Calculated properties

Compound & Space group & Method & Result \\
\hline
NiRh$_{2}$Mo & Amm2, no. 38 & DFT (PBEsol) & atomic volume 13.1 Å³/atom \\
NiV$_{8}$ & I4/mmm, no. 139 & DFT (PBEsol) & near-Fermi-level density of states (DOS, window half-width ≈ 0.2 eV) 1.012 states/eV per atom; Hill shear modulus 61.16 GPa; E$_{Hill}$ 166.8 GPa; elastic constant C$_{11}$ 313.1 GPa; elastic constant C$_{12}$ 155.0 GPa; elastic constant C$_{13}$ 148.5 GPa \\
InTi$_{5}$ & Amm2, no. 38 & TASK & calculated bandgap energy 0.00 eV \\
Pd$_{3}$Te$_{2}$Se$_{2}$ & Cm, no. 8 & HISS & near-Fermi-level density of states (DOS, window half-width ≈ 0.4 eV) 0.349 states/eV per atom; excess enthalpy over a mechanical mixture of C2/m Pd$_{3}$Te$_{4}$ and C2/m Pd$_{3}$Se$_{4}$ 6.728 meV/atom \\